Calculated properties

r2SCAN+rVV10+SOC gives monoclinic Ge5Te6 (110) in No. 12 (17.5 Å thick film) (remark: doubtful: the cells may differ in a second way, such as a distortion that only some of them made, so their differences needn't come from the stated change) a work function of 4.92 eV. HSEsol gives the (10-10) surface of MgCuAs in P63mc (10.6 Å film) an electron affinity (EA) of 4.45 eV. r²SCAN gives monoclinic SrCO3 (010) in No. 11 (10.1 Å thick film) an electron affinity (EA) of 1.51 eV. r2SCAN+rVV10 predicts that a bismuth atom occupying a magnesium lattice site (Bi_Mg) in wurtzite-derived MgGeN2 (1-in-8 replacement) has an energy of substitution of 6.37 eV. HSE06 predicts that a neutral calcium vacancy (V_Ca) in tetragonal calcium platinum silver germanide (Ca2Pt3AgGe4) in No. 115 (30-atom cell, chemical potentials of the pure elements) (remark: doubtful: it includes the strain energy of another functional's geometry) has an E_form of 3.55 eV. HSE06 gives ilmenite-type ZnSiO3 in No. 148 a theoretical maximum gap around the Fermi energy of 5.933 eV and a theoretical gap between the highest occupied and lowest unoccupied levels of 5.933 eV. PBEsol+SOC gives a neutral oxygen vacancy (V_O) (site 1 of 5) in monoclinic erbium silver tungsten oxide (ErAgW2O8) in No. 12 (supercell size: 24 atoms) (remark: doubtful) a net magnetic moment of the simulation cell (spin only) of 5.682 μB, a max. atomic spin moment ms of 2.638 μB and a maximum absolute local orbital moment of 3.176 μB. TM predicts that Zr3Zn3N in Fd-3m has a DOS near EF (about ±0.4 eV) of 0.645 states/eV per atom. HSE06 predicts that Heusler ScNi2In has a DOS near EF (about ±0.4 eV) of 0.468 states/eV per atom. r²SCAN predicts that a palladium atom occupying a nickel lattice site (Pd_Ni) in spinel Ni2GeO4 (1-in-8 replacement) has a max. atomic spin moment ms of 1.681 μB. OFR2 gives Lu3ScHfN4 in Cm a DOS near EF (about ±0.4 eV) of 0.335 states/eV per atom. PBEsol predicts that a neutral carbon vacancy (V_C) (site 1 of 5) in trigonal Nb2Si3C5 in No. 156 (supercell size: 40 atoms) has a DOS near EF (about ±0.4 eV) of 0.332 states/eV per atom. LDA predicts that trigonal SrRuTeO6 in No. 149 has a max. atomic spin moment ms of 1.408 μB. HSE06 predicts that orthorhombic mercury zinc sulfide (HgZn2S3) in No. 44 has a lattice constant a of 3.930 Å, a cell parameter along the b axis of 11.84 Å, a lattice constant c of 5.613 Å, a volumetric mass density of 5.438 g/cc, a mean NN distance of 2.381 Å and a min. internuclear distance of 2.343 Å. PBEsol predicts that Pb substituting for Al (site 1 of 2) in CaAl2O4 in P21/m (1 in 8) has a net magnetic moment of the simulation cell (spin only) of 0.955 μB and a max. atomic spin moment ms of 0.189 μB. HSE06 gives the (110) face of tetragonal titanium iridium oxide (TiIrO4) in No. 109 (6.9 Å thick film) (remark: doubtful: it includes the strain energy of another functional's geometry) an E_surf of 1.54 J m-2. r²SCAN gives a neutral Te-on-Pb antisite (site 7 of 7) in Pb7S5SeTe in Imm2 (28-atom cell) a net magnetic moment of the simulation cell (spin only) of 0.000 μB and a max. atomic spin moment ms of 0.000 μB. r²SCAN predicts that Ta2RuPdSn2 in I-42d has a formation energy of -0.30 eV/atom. HSE06 gives a neutral Sc vacancy (next to 12 Sc) in YSc4 in I4/mmm (25-atom cell, Y-rich) (remark: doubtful: it includes the strain energy of another functional's geometry) an E_form of 1.80 eV. LDA gives the (101) face of tetragonal Ba4CaZn intermetallic in No. 123 (8.0 Å thick film) a work function of 2.56 eV. MS1 gives a neutral cadmium-on-magnesium antisite defect (Cd_Mg) in orthorhombic magnesium cadmium tin oxide (MgCd2SnO4) in No. 38 (32-atom cell, chemical potentials of the pure elements) (remark: doubtful: it includes the strain energy of another functional's geometry) an E_form of 3.68 eV. r²SCAN gives the (10-10) surface of Sc3PtGa2Al3 in P-62m (5.8 Å film) a DOS near EF (about ±0.2 eV) of 1.117 states/eV per atom. r2SCAN-L predicts that a neutral Sr vacancy (16-fold site) in SrPd2Ga in R-3m (48-atom cell, from the pure elements) (remark: doubtful: it includes the strain energy of another functional's geometry) has an E_form of 1.44 eV. r²SCAN gives the (110) face of tetragonal RhPt2Zn3 intermetallic in No. 123 (10.7 Å thick film) a theoretical energy band gap of 0.00 eV.